DFT results

crystal & symmetry & system & method & remark & transverse orbital magnetoresistance Δρ/ρ (averaged over three axes, with field times mean free path at 100 T nm) [%] & transverse orbital magnetoresistance Δρ/ρ (averaged over three axes, with field times mean free path at 1000 T nm) [%] & longitudinal orbital magnetoresistance Δρ/ρ (averaged over three axes, with field times mean free path at 100 T nm) [%] & longitudinal orbital magnetoresistance Δρ/ρ (averaged over three axes, with field times mean free path at 1000 T nm) [%] \\
\hline
CsCl-type CaHg & - & geometry optimized at the r²SCAN level & PBEsol + Boltzmann transport with a constant mean free path & not checked against measurements & 1.5 & 30 & 0.30 & 4.9 \\
orthorhombic intermetallic YNiSn & Pnma, #62 & geometry optimized at the r²SCAN level, axis convention b < a < c & LAK + Boltzmann transport with a constant mean free path & not checked against measurements & 2.2 & 46 & 1.3 & 24 \\
Li3Ga2 & R-3m & r2SCAN structure & LAK + Boltzmann transport with a constant mean free path & not checked against measurements & 0.95 & 18 & 0.37 & 13 \\
ScRuGe & P-62m & r2SCAN structure & HSE06 + Boltzmann transport with a constant mean free path & not checked against measurements & 1.1 & 39 & 0.60 & 15 \\
orthorhombic Sr$_{3}$Al$_{2}$Si$_{2}$ (strontium aluminum silicide) & Immm, #71 & structure optimized with r2SCAN, axes chosen so that c > b > a & PBEsol + Boltzmann transport with a constant mean free path & not checked against measurements & 0.72 & 31 & 0.25 & 6.6 \\
CaZnSn & P63/mmc & r2SCAN structure & r2SCAN + spin-orbit coupling + Boltzmann transport with a constant mean free path & not checked against measurements & 3.7 & 150 & 0.67 & 9.8 \\
hexagonal SrZnSi (strontium zinc silicide) & P6$_{3}$/mmc, #194 & geometry optimized at the r²SCAN level & r2SCAN + spin-orbit coupling + Boltzmann transport with a constant mean free path & not checked against measurements & 2.1 & 78 & 0.059 & 1.6 \\
LuOs2 & P63/mmc & r2SCAN structure & r2SCAN + Boltzmann transport with a constant mean free path & not checked against measurements & 1.8 & 46 & 0.71 & 15 \\